Re(0001) on TaN-terminated Ta2N(−12−11) by r2SCAN+rVV10 -> interfacial cleavage energy 4.65 J/m², adhesion energy W_ad (capped at twice the metal's surface energy) 4.65 J/m², Young–Dupré contact angle 63.3 °, interface spacing 2.23 Å
Fm-3m NiSi2(111) on Fm-3m K2Te(111) by r2SCAN+rVV10 (remark: this method failed a lab check: work of separation) -> work of separation (WoS) 0.385 J/m²